DFT results

When the Ga_{Si} defect in 3C-SiC (spin state with total moment 1 μB for defect charge 0 and 0 μB for defect charge -1) is calculated with DD-r2SCAN (remark: such values missed their lab check), the effective phonon energy at charge 0, 0/-1 configuration coordinate is 42 meV, the E_rel (q = -1, from the q = 0 geometry) is 0.38 eV, the Huang-Rhys parameter for charge state -1, from the relaxed geometry of charge state 0 is 5.9, the effective phonon energy at charge -1, 0/-1 configuration coordinate is 57 meV and the PL band width W(0 K) for electron capture by the 0 state is 0.41 eV.